Computed values

wurtzite GaN [P63mc], Cd on Ga's site next to a vacancy of N, charge +1, spin 1/2, about Cs symmetry, nucleus: Ga with 4 N at 1.93 to 1.99 Å, 5.16 Å from the atom with the most spin; PBEsol on HSE06 geometries (remark: this charge is never the stable one); nuclear quadrupole coupling constant (NQCC) of gallium-69: 13.5 MHz; N↑ − N↓ in the atom's Voronoi cell: 0.004 electrons